When tetragonal yttrium pyrogermanate is calculated with DFT-r2SCAN, the ε∞ is 3.49, the ionic contribution to the dielectric constant is 7.33, the index of refraction is 1.87, the birefringence is 0.014, the reflectivity below the band gap is 0.092 and the electronic polarisability is 15.6 Å³ per formula unit. Experimentally, it has a refractive index of 1.84.
When V₂SiO₅ [Fddd] (at 600 K) is calculated with r2SCAN+U, the κ-weighted median phonon group velocity for transport along the most conductive direction is 3.3 km/s and the κ-weighted median phonon lifetime for transport along the most conductive direction is 1.7 ps.